| Crystal | Symmetry | Case | experiment | Theory | Remark | Result |
|---|---|---|---|---|---|---|
| BaAg2P2 | I4/mmm, no. 139 | - | - | r²SCAN | - | density of states N(E) averaged over approximately EF ± 0.2 eV 0.204 states/eV per atom |
| Cu3AsTe4 | I-42m, no. 121 | +2% uniaxial strain along [100], other dimensions held | - | HISS | - | density of states N(E) averaged over approximately EF ± 0.2 eV 0.093 states/eV per atom |
| HfTiZrSn | P4mm, no. 99 | - | - | GGA-PBEsol | - | density of states N(E) averaged over approximately EF ± 0.2 eV 1.333 states/eV per atom; avg. Fermi velocity vF 2.354 10⁵ m/s; direction-averaged ωp 3.609 eV; unscreened plasma energy in the basal plane 4.070 eV; Drude plasma frequency for light polarized along c 2.438 eV; bulk resistivity × MFP, directional mean 11.38 10⁻¹⁶ Ω m² |
| Ba2ZrTaO6 | Fm-3m, no. 225 | - | - | LDA | - | density of states N(E) averaged over approximately EF ± 0.2 eV 0.184 states/eV per atom |
| AlBAsSb | Pmm2 | +1% biaxial strain in the (001) plane | - | SCAN | - | density of states N(E) averaged over approximately EF ± 0.2 eV 0.034 states/eV per atom; strain-induced change in total energy 1.906 meV/atom; mean in-plane stress σ∥ (positive = tensile) 1.468 GPa |
| RuGe2 | C2/m | +0.5% uniaxial strain along [100] | - | BLYP | - | density of states N(E) averaged over approximately EF ± 0.2 eV 0.332 states/eV per atom; strain-induced change in total energy 0.176 meV/atom; σ (uniaxial, tension positive) 0.897 GPa |
| CaAuAl6 | P4/mmm, no. 123 | - | - | GGA-PBEsol | - | density of states N(E) averaged over approximately EF ± 0.2 eV 0.186 states/eV per atom; G_Hill 41.72 GPa; isotropic Young's modulus in the Voigt–Reuss–Hill (VRH) scheme 106.1 GPa; stiffness matrix element C11 131.8 GPa; stiffness matrix element C12 31.12 GPa; stiffness matrix element C13 60.41 GPa |
| Ti2Ru3Ga | P4/mmm, no. 123 | - | - | r²SCAN+SOC | doubtful | density of states N(E) averaged over approximately EF ± 0.2 eV 0.425 states/eV per atom |
| Ti2VSn | P4/mmm, no. 123 | - | - | r²SCAN | - | density of states N(E) averaged over approximately EF ± 0.2 eV 0.744 states/eV per atom; avg. Fermi velocity vF 3.225 10⁵ m/s; direction-averaged ωp 3.723 eV; unscreened plasma energy in the basal plane 3.658 eV; Drude plasma frequency for light polarized along c 3.850 eV; bulk resistivity × MFP, directional mean 12.93 10⁻¹⁶ Ω m² |
| IrPtSi | F-43m, no. 216 | - | - | r²SCAN | - | density of states N(E) averaged over approximately EF ± 0.2 eV 0.279 states/eV per atom; avg. Fermi velocity vF 11.15 10⁵ m/s; G_Hill 99.50 GPa; isotropic Young's modulus in the Voigt–Reuss–Hill (VRH) scheme 264.7 GPa; stiffness matrix element C11 491.1 GPa; stiffness matrix element C12 144.2 GPa |
| Hf4RuAl | I422 | - | - | HSE06 | - | density of states N(E) averaged over approximately EF ± 0.2 eV 0.732 states/eV per atom |
| ZnIn2 | I4/mcm | on the lattice of AgIn2 | - | r²SCAN | - | density of states N(E) averaged over approximately EF ± 0.2 eV 0.367 states/eV per atom; direction-averaged ωp 8.941 eV; unscreened plasma energy in the basal plane 8.900 eV; Drude plasma frequency for light polarized along c 9.022 eV; bulk resistivity × MFP, directional mean 8.634 10⁻¹⁶ Ω m²; ρλ figure of merit for basal-plane transport 8.675 10⁻¹⁶ Ω m² |
| Hf2CS | R-3m, no. 166 | on the lattice of Hf2CSe | - | HSEsol | - | density of states N(E) averaged over approximately EF ± 0.2 eV 0.270 states/eV per atom; avg. Fermi velocity vF 4.023 10⁵ m/s |
| Bi2Te3-type In2Te3 | R-3m | - | - | r²SCAN+D3(BJ) | - | density of states N(E) averaged over approximately EF ± 0.2 eV 0.231 states/eV per atom |
| Zr2Ir3Al2 | R-3m, no. 166 | on the lattice of Zr2Ir3In2 | - | r²SCAN+rVV10+SOC | - | density of states N(E) averaged over approximately EF ± 0.2 eV 0.322 states/eV per atom |
| InCuSn | F-43m, no. 216 | - | - | LDA (VWN) | - | density of states N(E) averaged over approximately EF ± 0.2 eV 0.376 states/eV per atom; avg. Fermi velocity vF 11.69 10⁵ m/s |
| LaYAgZn | F-43m, no. 216 | - | - | MS2 | - | density of states N(E) averaged over approximately EF ± 0.2 eV 0.964 states/eV per atom; avg. Fermi velocity vF 3.217 10⁵ m/s |
| Y4In3GaSe2 | Pm | +0.8% uniaxial strain along [010] | - | LDA | - | density of states N(E) averaged over approximately EF ± 0.2 eV 0.239 states/eV per atom |
| Zr2CdN | Cmcm, no. 63 | - | - | r²SCAN+D3(BJ)+SOC | - | density of states N(E) averaged over approximately EF ± 0.2 eV 0.466 states/eV per atom |
| Co2InGe2 | P-3m1, no. 164 | - | - | HSE12s+SOC | - | density of states N(E) averaged over approximately EF ± 0.2 eV 0.245 states/eV per atom |
| YCr2GeSi | I4mm | - | - | r²SCAN | not the ground state | density of states N(E) averaged over approximately EF ± 0.2 eV 0.428 states/eV per atom; spin polarization P close to the Fermi level -4.97 %; highest spin moment of any atom 3.230 μ_B |
| ZrV5Sn2 | P-4m2, no. 115 | - | - | HSE06 | - | density of states N(E) averaged over approximately EF ± 0.2 eV 0.711 states/eV per atom |
| Pd2Tl3 | P-3m1, no. 164 | - | - | SCAN | - | density of states N(E) averaged over approximately EF ± 0.2 eV 0.290 states/eV per atom |
| Ru3Ni | Pmm2, no. 25 | - | - | BLYP | - | density of states N(E) averaged over approximately EF ± 0.2 eV 1.177 states/eV per atom; avg. Fermi velocity vF 3.159 10⁵ m/s |
| PdPtIn2 | Fm-3m | on the lattice of PdNiIn2 | - | LDA | - | density of states N(E) averaged over approximately EF ± 0.2 eV 0.306 states/eV per atom; avg. Fermi velocity vF 11.13 10⁵ m/s |
| Ti3TaZn2 | P-3m1, no. 164 | on the lattice of Ti3TaSn2 | - | r²SCAN | - | density of states N(E) averaged over approximately EF ± 0.2 eV 1.345 states/eV per atom; direction-averaged ωp 2.602 eV; unscreened plasma energy in the basal plane 2.481 eV; Drude plasma frequency for light polarized along c 2.827 eV; bulk resistivity × MFP, directional mean 14.51 10⁻¹⁶ Ω m²; ρλ figure of merit for basal-plane transport 15.56 10⁻¹⁶ Ω m² |
| Hf4CoSi | I422, no. 97 | - | - | r²SCAN | - | density of states N(E) averaged over approximately EF ± 0.2 eV 1.013 states/eV per atom; direction-averaged ωp 2.771 eV; unscreened plasma energy in the basal plane 1.682 eV; Drude plasma frequency for light polarized along c 4.169 eV; bulk resistivity × MFP, directional mean 18.15 10⁻¹⁶ Ω m²; ρλ figure of merit for basal-plane transport 36.19 10⁻¹⁶ Ω m² |
| NbTa2C2 | R-3m, no. 166 | - | - | OFR2 | - | density of states N(E) averaged over approximately EF ± 0.2 eV 0.319 states/eV per atom |
| TiAl3-type VPt3 | - | -0.75% uniaxial strain along [110] | unstrained VPt3 (phase not stated): ordered moment 1 μB (for V, 1.7 K, atomically ordered) | HSE06 | - | density of states N(E) averaged over approximately EF ± 0.2 eV 0.585 states/eV per atom; spin polarization P close to the Fermi level 55.22 %; highest spin moment of any atom 1.886 μ_B; strain-induced change in total energy 0.851 meV/atom; σ (uniaxial, tension positive) -2.582 GPa |
| La2ZnCd | Pmm2 | on the lattice of La2ZnIn | - | HSE06 | - | density of states N(E) averaged over approximately EF ± 0.2 eV 1.013 states/eV per atom; avg. Fermi velocity vF 3.265 10⁵ m/s |
| MoNi3 | Pmmm, no. 47 | - | - | OFR2 | - | density of states N(E) averaged over approximately EF ± 0.2 eV 1.037 states/eV per atom; avg. Fermi velocity vF 2.923 10⁵ m/s; relative energy vs. the I4/mmm polymorph 63.34 meV/atom |
| InAu2Sb | R-3m, no. 166 | +2.4% uniaxial strain along [1-100], other dimensions held | - | r²SCAN | - | density of states N(E) averaged over approximately EF ± 0.2 eV 0.440 states/eV per atom; avg. Fermi velocity vF 10.93 10⁵ m/s; strain-induced change in total energy 4.577 meV/atom; σ (uniaxial, tension positive) 2.628 GPa |